Calculated properties

| Formula | Symmetry | System | Functional | Remark | Electron effective mass m* [m0] |
|---|---|---|---|---|---|
| Pb2ZnSn3S6 | C2/m | on the lattice of Pb2CdSn3S6 | PBEsol | doubtful: the gap is so narrow that the bands may be inverted | 0.19 |
| BaSrLaNbO6 | Cm | - | LDA | doubtful | 0.99 |
| M-type TaLuO4 | - | ε_biax = +1% in the (001) plane | HSE06 | doubtful | 1.43 |
| Ga3AlBN5 | R3m | - | BEEF-vdW | - | 0.24 |
| C6H6N2O2Te | #2 | pressurized to 1 GPa | r2SCAN+D4+SOC | - | 2.10 |
| C18H14O2Se2 | P-1 | +3% biaxial strain in the (001) plane | r2SCAN+D3(BJ) | doubtful | 0.98 |
| In4GaScP6 | Pmm2 | - | PBEsol | - | 0.16 |
| ScBi2S4I | #12 | - | PBEsol | doubtful | 0.81 |
| Al6N5As | R3 | -1% biaxial strain in the (0001) plane | PBEsol | - | 0.24 |
| C26H12Se8 | #2 | cell parameters taken from C26H12S8 | HSE06+D3(BJ) | - | 1.98 |
| lead aluminum tantalum oxide Pb2AlTaO6 | #123 | - | rMS-RPBEl | doubtful | 0.43 |
| S | #15 | pressurized to 6 GPa | r2SCAN+D3(BJ) | - | 0.66 |
| ZrTiO4 | P-421m | +2% uniaxial strain along [001], other dimensions held | HSE06 | doubtful | 4.16 |
| CdCu2SiS2Se2 | #5 | strained +1.5% in shear between [100] and [010] | r2SCAN+D4+SOC | - | 0.16 |
| magnesium zinc selenide MgZnSe2 | #156 | +4.5% strain applied along the [0001] axis | PBEsol | - | 0.12 |
| Al8GaInAs4P6 | #6 | ε_biax = +0.75% in the (001) plane | TASK | doubtful | 0.33 |
| yttrium scandium oxide YScO4 | #8 | ε_biax = +0.5% in the (001) plane | HSE06 | - | 1.37 |
| H2MgF4 | #12 | - | rev-vdW-DF2 | - | 0.53 |
| AgRaSF | #129 | +1.5% strain applied along the [001] axis | mBJ | - | 0.43 |
| Y4Hf3Zr3O18 | Cm | - | MS2 | doubtful | 0.93 |
| AgPO3 | #148 | - | HSE06 | - | 0.43 |
| C4H12Br4FeP | #216 | pressurized to 2 GPa | HISS | doubtful | 1.75 |
| ZrSi2GeO8 | Cm | - | rSCAN | - | 0.59 |
| SnSrSb2O8 | #12 | - | r2SCAN | - | 0.37 |